[HSE] LiAsO3 (C2/c), (110) surface, ending in O over Li, from the bulk band edges: electron affinity χ = 4.12 eV
[HSE] Co2(OH)3Cl (C2/m), (100) surface, ending in O2H2 over 2 Co, from the bulk band edges: electron affinity χ = 1.95 eV
[r²SCAN] Sr6Al7O16F (I-42d), (110) surface, ending in O (out of AlO) over half a plane of Al2O4, Al, O, SrO2, Al (out of AlO) and Sr, from the bulk band edges: electron affinity χ = 1.94 eV
[r²SCAN] Hf₃ZrO₈(1 0 -1) slab (P1), terminated by 2 O, with O and Hf beneath, from the bulk band edges: electron affinity χ = 1.65 eV
[r²SCAN+rVV10] YAgTeS(10-11) slab (R-3m), Te-terminated, with Ag beneath, from the bulk band edges: electron affinity χ = 3.80 eV
[HSE] CoPdPt₂O₆(0 2 1) slab (Cmmm), terminated by 2 O, with O beneath, from the bulk band edges: electron affinity χ = 4.64 eV
[HSE] C11H18CdO10 (P-1), (100) surface, ending in O over H (out of CH2O), O, CH (out of CH2O), HO (out of CH2O), CHO (out of CH2O) and H, from the bulk band edges: electron affinity χ = 1.50 eV
[HSE] manganese selenophosphate(01-12) slab (R-3), P-terminated, with 2 Se beneath, from the bulk band edges: electron affinity χ = 3.84 eV
[r²SCAN] Hf₇ZrO₁₆(1 0 0) slab (P-1), terminated by 2 O, with 2 O and Hf₂O₂ beneath, from the bulk band edges: electron affinity χ = 1.85 eV
[HSE] MnTiVSe₂S₂(0 1 0) slab (Cm), MnTiVSe₂S₂-terminated, with MnTiVSe₂S₂ beneath, from the bulk band edges: electron affinity χ = 4.87 eV
[HSE] AlPSe₃S(0 0 1) slab (P1), terminated by a half layer of P, with 2 Se beneath, from the bulk band edges: electron affinity χ = 4.21 eV
[r²SCAN] CaPdPt₂O₆(0 0 1) slab (Cmmm), terminated by a half layer of Pt₂O₂, with CaPdO₄ beneath, from the bulk band edges: electron affinity χ = 5.46 eV